Within PBEsol on HSE06 geometries, a Li$_\text{In}$ center in c-indium sesquioxide (charge -1, spin 1/2, on the In site with 6 O at a mean 2.19 Å, about C1 symmetry, nucleus: In with 6 O at 2.13 to 2.26 Å, 2.26 Å from the atom with the most spin) (remark: this charge is never the stable one) is found to have a quadrupolar coupling constant C$_{Q}$ of ¹¹⁵In of 146 MHz and a net spin within the atom's Voronoi cell of -0.005 electrons. A nearest-neighbor Hf$_\text{In}$–O$_\text{i}$ pair in indium gallium zinc oxide (P2/m) (Ga and Zn ordered in rows, charge 0, spin 1/2, on the In site with 6 O at a mean 2.19 Å, about Cs symmetry, nucleus: In with 6 O at 2.13 to 2.28 Å, 3.04 Å from the atom with the most spin, mean of 2 alike) was studied in DD-PBE0 on HSE06 geometries (remark: this charge is never the stable one), where its quadrupolar coupling constant C$_{Q}$ of ¹¹⁵In equals -194 MHz and its net spin within the atom's Voronoi cell equals -0.001 electrons. Within DD-PBE0 on HSE06 geometries, In on Si's site in 4H-SiC (P63mc) (4H polytype, charge 0, spin 1/2, on the hexagonal site of Si, about C1 symmetry, nucleus: In with 4 C at 2.10 to 2.18 Å, part of the defect, 2.18 Å from the atom with the most spin) is found to have a quadrupolar coupling constant C$_{Q}$ of ¹¹⁵In of 302 MHz and a net spin within the atom's Voronoi cell of 0.042 electrons.